Sc4RhLi2Ga (R-3m) | DFT (r2SCAN) | density 4.113 g/cm³ | mean distance to the nearest neighbour 2.822 Å | lattice constant a 4.697 Å | lattice constant c 23.23 Å | mean distance from the Li site to its 14 nearest neighbours 3.078 Å
InSeO3H (P-1) | DD-r2SCANH | calculated band gap 4.43 eV
ZrRhAl5 (P4/mmm) | SevenNet-l3i5 (machine-learned potential) | elastic constant C44 52.41 GPa | Poisson's ratio (Hill average) 0.333 | longitudinal speed of sound in a polycrystal 5.931 km/s | transverse speed of sound in a polycrystal 2.969 km/s | elastic Debye temperature 382.5 K
B2 ScCu (Pm-3m) | DFT (LDA) | density of states within about 0.2 eV of the Fermi level 0.696 states/eV per atom | mean Fermi velocity 4.758 10⁵ m/s
MoTi5ZrN7 (R3m) | r2SCAN-L | density of states within about 0.4 eV of the Fermi level 0.446 states/eV per atom
layered lithium niobite, uniaxial [1-100] strain of -1.5% | hybrid DFT (HSE06) | mean electron effective mass 1.41 electron masses
NbW3SSe7 (P3m1) | HSE12s | density of states within about 0.4 eV of the Fermi level 0.182 states/eV per atom
Na2InAlSe4 (I-4) | hybrid DFT (HSE06) | volume 28.5 Å³ per atom
Cu3AgZn2Si2Se8 (C2) | DFT-PBEsol | formation energy -0.36 eV per atom
Ga2InP2As (Pmm2) | DFT (r2SCAN) | formation energy -0.43 eV per atom
MgTaPd6 (P4/mmm) | HISS (remark: without LO-TO splitting) | highest zone-center phonon frequency 239 cm⁻¹
Ba2NbIrO6 (Fm-3m) | DFT (LDA) | volume 12.8 Å³ per atom
CoCu4In3 (P3m1) | SCAN+rVV10 | net magnetic moment 0.24 μB per atom
Mg4SnSiO8 (P3m1) | hybrid DFT (HSE06) | volume 11.3 Å³ per atom
Pt4Cu2InGa (P4/mmm) | BEEF-vdW | formation energy -0.34 eV per atom
Ca2Al3Ga5 (Amm2), (010)-plane biaxial strain: +1% | DFT (r2SCAN) | volume 20.7 Å³ per atom